Simulation summary

Task: estimate the DFT-PBEsol result for a (110) slab of Au1 Cu2 (#139) (slab thickness = 6.5 Å).
Answer: work function Φ 4.99 eV

Task: estimate the r²SCAN+rVV10+SOC result for a (100) slab of Ca2 Pd3 (#127) (slab thickness = 7.0 Å).
Answer: work function Φ 3.11 eV

Task: estimate the vdW-DF2 result for a (110) slab of Al4 Fe5 Si1 (#123) (slab thickness = 4.0 Å).
Answer: work function Φ 4.62 eV

Task: estimate the DFT-HSE06 result for a film with its surfaces parallel to the (10-11) planes of Ag3 Ga3 Mg1 (slab thickness of about 13 Å, surface indexed in the ordered cell).
Answer: work function Φ 4.34 eV

Q: What does PBEsol+SOC give for a (101) slab of Co2 Cu1 Pt3 (#123) (slab thickness = 5.2 Å)?
A: The work function Φ is 5.19 eV.

Task: estimate the SOGGA result for a (110) slab of Ge1 Ni1 Rh2 (#225) (slab thickness = 4.2 Å).
Answer: work function Φ 4.86 eV

Task: estimate the BEEF-vdW result for a sulfur-for-selenium substitution in a sheet of TaSe2 (tantalum diselenide) (substituted fraction x = 1/24).
Answer: work function Φ 5.73 eV

Task: estimate the DFT-PBEsol result for a (010) slab of Ag1 O6 Sr5 (#12) (slab thickness = 15.8 Å).
Answer: work function Φ 2.00 eV

Task: estimate the DFT-HSE06 result for a (100) slab of Ca1 Cu2 Mg2 (#139) (slab thickness = 4.2 Å) (remark: doubtful).
Answer: work function Φ 3.34 eV

Q: What does r²SCAN+SOC give for a (110) slab of N1 Pt1 V3 (#12) (slab thickness = 10.6 Å)?
A: The work function Φ is 3.81 eV.

Q: What does optPBE-vdW give for a (110) slab of Al1 Zn3 Zr4 (#123) (slab thickness = 10.8 Å)?
A: The work function Φ is 3.99 eV.

Task: estimate the GAM result for the (100) surface of Zr6AuAg (I4/mmm) (11.2 Å film).
Answer: work function Φ 3.66 eV

Task: estimate the DFT (LDA) result for a (101) slab of Ge1 Hf2 (#140) (slab thickness = 10.2 Å).
Answer: work function Φ 3.82 eV

Task: estimate the DFT-HSE06 result for a (100) slab of Mo1 Pt4 Rh4 (#139) (slab thickness = 4.1 Å).
Answer: work function Φ 5.35 eV

Task: estimate the DFT-PBEsol result for a (10-11) slab of Ga2 Gd1 (#191) (slab thickness = 10.8 Å).
Answer: work function Φ 3.95 eV

Task: estimate the DFT-r2SCAN result for a film with its surfaces parallel to the (010) planes of Ag1 Pd5 (around 12 Å in thickness).
Answer: work function Φ 5.06 eV

Task: estimate the DFT-PBEsol result for a (10-11) slab of Hf3 N4 Sc2 (#164) (slab thickness = 5.4 Å).
Answer: work function Φ 3.40 eV

Task: estimate the MS-B86bl result for a (100) slab of As1 Pt3 Y1 (#107) (slab thickness = 6.0 Å).
Answer: work function Φ 4.22 eV

Q: What does HSE06+D3(BJ) give for an ultrathin sheet of Nb3 S4 (#164) (layer count 1)?
A: The work function Φ is 5.81 eV.

Task: estimate the DFT-PBEsol result for a (010) slab of Al5 Sc6 Zn1 (#65) (slab thickness = 14.2 Å).
Answer: work function Φ 3.78 eV

Task: estimate the DFT (LDA) result for a neutral silver-site vacancy in a sheet of Ag1 B1 Se2 (supercell of 32 atoms).
Answer: work function Φ 5.63 eV

Task: estimate the DFT-HSE06 result for a (100) slab of Al2 As1 Cu1 Se2 (#119) (slab thickness = 9.9 Å) (remark: doubtful).
Answer: work function Φ 4.69 eV

Task: estimate the DFT-PBEsol result for a (101) slab of Au4 Ge1 Sr5 (#123) (slab thickness = 11.0 Å).
Answer: work function Φ 3.26 eV

Q: What does DFT-HSE06 give for a (110) slab of Cu5 Sc1 Y4 (#123) (slab thickness = 7.2 Å)?
A: The work function Φ is 3.18 eV.